1. non-crystalline In–Ga–Zn oxide with [In]:[Ga]:[Zn] = 1:3:2, metal with a share of the trapped electrons at interstitial H (charge -1; with two electrons trapped on metals): LAK ΔSCF on r2SCAN geometries (remark: not checked against measurements; a learned potential made the glass; some sites may ionize in a larger cell; some sites include a lasting rearrangement of the glass; most sites are probably less stable than at charge +1) site-to-site variation (1σ) in the In 3d core-level shift across the 27 sites where the atom in question is In 0.30 eV